DFT results

rVV10 run on Ti2CSe2 (I4/mmm, #139) finished: N(E) within ~0.2 eV of EF = 0.574 states/eV per atom, shear modulus (VRH average) = 31.95 GPa, Young's modulus (Voigt–Reuss–Hill average) = 79.65 GPa, elastic modulus C11 = 217.3 GPa, elastic modulus C12 = 68.85 GPa, elastic modulus C13 = 16.07 GPa
SevenNet-0+D3(BJ) (machine-learned potential) run on spinel cadmium indate finished: longitudinal sound velocity vl (polycrystalline) = 5.246 km s⁻¹, aggregate shear-wave velocity VS = 2.390 km s⁻¹, Debye temperature from elastic constants = 331.0 K
PET-OMat-S (machine-learned potential) run on LiAg3 (P6_3/mmc, #194) finished: heat of formation = -0.15 eV atom⁻¹
rev-vdW-DF2 run on Ti2WMoS8 (P3m1), +1.2% shear strain between [1-100] and [11-20] finished: N(E) within ~0.4 eV of EF = 0.198 states/eV per atom, strain energy per atom = 0.532 meV/atom, τ = 0.780 GPa